DFT results

According to harmonic transition-state theory on RPBE//rev-vdW-DF2, *CH3CH2I → *CH3CHI + *H on PF3*-precovered Rh(111), 3.0 PF3* nm⁻² (1.01 nm² cell) (remark: the barrier may be too high, as the path starts above the reactants' lowest state; any barrier to entering the layer is left out; only an estimate, as no saddle converged; may be too fast, as any rise to the separated fragments isn't counted; a reactant or product has no intact minimum; further bonds break past the saddle) has a log10 of the reactive sticking coefficient at 300 °C, neglecting site blocking by the layer of -13.4.

According to harmonic transition-state theory on r2SCAN+rVV10//rev-vdW-DF2, the reaction Ru(C6H6)(chd)* → Ru(cyclo[CCHCHCHCHCH])(chd)* + H* on Ru(0001) precovered with 7.5 CO per nm² (1.59 nm² cell, chd: 1,3-cyclohexadiene) (remark: the same calculation in rev-vdW-DF2 missed its lab check on clean surfaces' barriers; any barrier to entering the layer is left out) has a log10 of the reactive sticking coefficient at 300 °C, neglecting site blocking by the layer of 0.0.

At the harmonic transition-state theory on r2SCAN+rVV10//rev-vdW-DF2 level, the reaction MoCp2Cl2* → MoCp2Cl* + Cl* on Mo(110) precovered with 3.4 C2H5 per nm² (1.75 nm² cell) (remark: the same calculation in rev-vdW-DF2 missed its lab check on clean surfaces' barriers; any barrier to entering the layer is left out; may be too fast, as any rise to the separated fragments isn't counted) shows a log10 of the reactive sticking coefficient at 300 °C, neglecting site blocking by the layer of 0.0.

According to harmonic transition-state theory on optB88-vdW//rev-vdW-DF2, NH3(a) → NH2(a) + H(a) on Ir(111) precovered with 1.9 hexafluoroacetylacetonato ligands/nm² (1.61 nm² cell, hfac: hexafluoroacetylacetonate) (remark: the same calculation in rev-vdW-DF2 missed its lab check on clean surfaces' barriers; any barrier to entering the layer is left out) has a log10 of the reactive sticking coefficient at 300 °C, neglecting site blocking by the layer of -3.1.